Simulation summary

HSE06 gives the (111) surface of Ti3Te in Pm-3m (11.8 Å film) a workfunction of 3.9 eV.
r²SCAN predicts that the Ta2MnRu (110) surface in P4/mmm (thickness t = 6.5 Å) (remark: doubtful) has a workfunction of 4.6 eV.
HSE06 predicts that the (100) surface of ScZr2In3 in Cmmm (8.8 Å film) has a workfunction of 3.9 eV.
r²SCAN predicts that a (001) film of Ti2TaNb8 (roughly 12 angstroms thick, using the ordered phase's crystallographic axes, outermost niobium atoms replaced by zirconium) has a workfunction of 3.3 eV.
SOGGA predicts that the Ta2AgAl3 (10-10) surface in P63/mmc (thickness t = 4.5 Å) has a workfunction of 4.4 eV.
PBEsol gives a (11-20) film of In3Te2 (around 9 angstroms thick, outermost indium swapped out for aluminum) a workfunction of 4.3 eV.
HSE12s+SOC gives the (001) surface of TaCuGe in Pnma (3.7 Å film) a workfunction of 4.1 eV.
GAM gives the Ag2Cu7 (110) surface in Immm (thickness t = 8.4 Å) a workfunction of 4.4 eV.
PBEsol+SOC gives the CrIrGa2 (110) surface in Fm-3m (thickness t = 4.3 Å) a workfunction of 4.7 eV.
r²SCAN gives a (010) film of RbCo3O6 (roughly 13 angstroms thick, using the ordered phase's crystallographic axes, outermost cobalt atoms replaced by iridium) a workfunction of 4.5 eV.
HSE12 predicts that the Co2Pt3Cu (101) surface in P4/mmm (thickness t = 10.4 Å) has a workfunction of 4.5 eV.
PBEsol predicts that the NiAu4Zn3 (110) surface in P4/mmm (thickness t = 6.6 Å) has a workfunction of 4.9 eV.
PBEsol predicts that the TaIr (110) surface in P4/mmm (thickness t = 6.0 Å) has a workfunction of 4.8 eV.
HISS predicts that the (001) surface of ZrGe3 in Cmcm (11.5 Å film) has a workfunction of 4.4 eV.
HSE06 gives the Sc5As4Se (010) surface in Immm (thickness t = 8.1 Å) a workfunction of 3.6 eV.
r²SCAN predicts that the Ta4Mo3 (100) surface in C2/m (thickness t = 5.1 Å) has a workfunction of 4.2 eV.
HSE06 predicts that the CrAu8Ag2 (001) surface in P-1 (thickness t = 7.6 Å) (remark: not the ground state) has a workfunction of 4.7 eV.
GAM predicts that the (110) surface of Ta3WMo2 in P4/mmm (9.0 Å film) has a workfunction of 4.6 eV.
HSE06+D3(BJ) predicts that a sheet of TaTe5 in Cmcm (number of layers: 1) has a workfunction of 4.1 eV.
HISS gives a (100) film of IrCu (parent-cubic {111} orientation, with a thickness of about 11 Å) a workfunction of 4.8 eV.
PBEsol gives the CaPtGe (001) surface in P21/c (thickness t = 10.5 Å) a workfunction of 3.9 eV.
PBEsol predicts that a (110) film of PdSn (around 10 angstroms thick, outermost tin swapped out for germanium) has a workfunction of 4.4 eV.
LDA gives the Hf2TaNi (110) surface in P4/mmm (thickness t = 8.8 Å) a workfunction of 3.7 eV.
HSE06 gives the (100) surface of W4Mn in I4/m (3.4 Å film) a workfunction of 3.9 eV.